Computed values

With HISS, we obtain for Sr2Zn2BiAsF2 [Imma] (remark: doubtful: it includes the strain energy of another functional's geometry) an enthalpy of mixing ΔH_mix from the P4/nmm end members SrZnBiF and SrZnAsF of 16.58 meV per atom. Calculations on MoW5Ta6 (010) [No. 71] (20.4 Å film) with r2SCAN yield a surface formation energy of 3.1 J/m^2. With HSE12, we obtain for Au_Pd (site 2 of 4) in Bi2AgPd9 [No. 123] (1 in 18) a density of states N(E) averaged over approximately EF ± 0.4 eV of 0.259 states/eV per atom. Calculations on V5S4 (101) [No. 87] (5.9 Å film) with PBEsol yield a density of states N(E) averaged over approximately EF ± 0.2 eV of 0.703 states/eV per atom. Calculations on TaCaBa2O6 (010) [No. 12] (5.9 Å film) with WC yield a density of states N(E) averaged over approximately EF ± 0.2 eV of 0.922 states/eV per atom. With r2SCAN, we obtain for Mn_Ru (site 4 of 4) in RhRu7 [No. 187] (3.57% Mn) a lattice parameter along the a axis of 2.706 Å, a cell length c of 17.13 Å, an average bond length at the dopant site (12 nearest neighbors) of 2.683 Å and a per-atom volume change ΔV/V0 of -0.026 %. Calculations on Ni_Si in WHfSi [No. 62] (1 in 8) with N12 yield a density of states N(E) averaged over approximately EF ± 0.4 eV of 0.405 states/eV per atom. With MACE-MPA-0+D3(BJ) (machine-learned potential), we obtain for V_C (q = 0) (site 3 of 5) in MgC5P2H16O9Cl2 [No. 2] (70-atom cell, from the pure elements) a ΔEf of 0.9 eV.